DFT results

With r²SCAN + SOC + Boltzmann transport with a constant relaxation time, we obtain for LaNiBN in P4/nmm (geometry optimized at the r²SCAN level) (remark: the same calculation in r2SCAN missed its lab check on Hall coefficients for a constant mean free path) an ordinary low-field Hall coefficient R_H for B ∥ a at 295 K (negative for electrons) of -2.12 ×10⁻¹⁰ m³/C, a low-field ordinary Hall coefficient R_H at 295 K for B ∥ c of -0.604 ×10⁻¹⁰ m³/C and a low-field ordinary Hall constant at 295 K, averaged over field directions (positive if hole-like) of -1.61 ×10⁻¹⁰ m³/C.

Calculations on Ta2Se in P4/nmm (geometry optimized at the r²SCAN level) with HSE06 + Boltzmann transport with a constant relaxation time (remark: the same calculation in r2SCAN missed its lab check on Hall coefficients for a constant mean free path; without dispersion, so weakly bound layers or chains may lie too far apart; the mean Hall coefficient's sign depends on the scattering that is assumed; so anisotropic that a polycrystal's value can lie far from the mean) yield an ordinary low-field Hall coefficient R_H for B ∥ a at 295 K (negative for electrons) of 0.425 ×10⁻¹⁰ m³/C, a low-field ordinary Hall coefficient R_H at 295 K for B ∥ c of 4.65 ×10⁻¹⁰ m³/C and a low-field ordinary Hall constant at 295 K, averaged over field directions (positive if hole-like) of 1.83 ×10⁻¹⁰ m³/C.

Calculations on LaPdCd in P-62m (geometry optimized at the r²SCAN level) with LAK + Boltzmann transport with a constant relaxation time (remark: the same calculation in r2SCAN missed its lab check on Hall coefficients for a constant mean free path) yield an ordinary low-field Hall coefficient R_H for B ∥ a at 295 K (negative for electrons) of -3.80 ×10⁻¹⁰ m³/C, a low-field ordinary Hall coefficient R_H at 295 K for B ∥ c of -2.51 ×10⁻¹⁰ m³/C and a low-field ordinary Hall constant at 295 K, averaged over field directions (positive if hole-like) of -3.37 ×10⁻¹⁰ m³/C.

With LAK + Boltzmann transport with a constant relaxation time, we obtain for h-ZrRuP in P-62m (r2SCAN structure) (remark: the same calculation in r2SCAN missed its lab check on Hall coefficients for a constant mean free path; a component's sign depends on the scattering that is assumed; so anisotropic that a polycrystal's value can lie far from the mean) an ordinary low-field Hall coefficient R_H for B ∥ a at 295 K (negative for electrons) of -0.204 ×10⁻¹⁰ m³/C, a low-field ordinary Hall coefficient R_H at 295 K for B ∥ c of 16.9 ×10⁻¹⁰ m³/C and a low-field ordinary Hall constant at 295 K, averaged over field directions (positive if hole-like) of 5.51 ×10⁻¹⁰ m³/C.

With r²SCAN + SOC + Boltzmann transport with a constant mean free path, we obtain for Heusler LuPd2In in Fm-3m (geometry optimized at the r²SCAN level) (remark: the same calculation in r2SCAN missed its lab check; the mean Hall coefficient's sign depends on the scattering that is assumed) an ordinary R_H at 295 K (low-field limit, negative if electron-like) of 0.857 ×10⁻¹⁰ m³/C.

With LAK + Boltzmann transport with a constant mean free path, we obtain for CoBe12 in I4/mmm (r2SCAN structure) (remark: the same calculation in r2SCAN missed its lab check) an ordinary low-field Hall coefficient R_H for B ∥ a at 295 K (negative for electrons) of 5.01 ×10⁻¹⁰ m³/C, a low-field ordinary Hall coefficient R_H at 295 K for B ∥ c of -4.68 ×10⁻¹⁰ m³/C and a low-field ordinary Hall constant at 295 K, averaged over field directions (positive if hole-like) of 1.78 ×10⁻¹⁰ m³/C.

With HSE06 + Boltzmann transport with a constant mean free path, we obtain for Ba2Mg17 in R-3m (geometry optimized at the r²SCAN level) (remark: the same calculation in r2SCAN missed its lab check) an ordinary low-field Hall coefficient R_H for B ∥ a at 295 K (negative for electrons) of 4.75 ×10⁻¹⁰ m³/C, a low-field ordinary Hall coefficient R_H at 295 K for B ∥ c of 5.43 ×10⁻¹⁰ m³/C and a low-field ordinary Hall constant at 295 K, averaged over field directions (positive if hole-like) of 4.97 ×10⁻¹⁰ m³/C.

With PBEsol + Boltzmann transport with a constant mean free path, we obtain for NbReSi in P-62m (geometry optimized at the r²SCAN level) (remark: the same calculation in r2SCAN missed its lab check; so anisotropic that a polycrystal's value can lie far from the mean) an ordinary low-field Hall coefficient R_H for B ∥ a at 295 K (negative for electrons) of 0.837 ×10⁻¹⁰ m³/C, a low-field ordinary Hall coefficient R_H at 295 K for B ∥ c of 0.178 ×10⁻¹⁰ m³/C and a low-field ordinary Hall constant at 295 K, averaged over field directions (positive if hole-like) of 0.617 ×10⁻¹⁰ m³/C.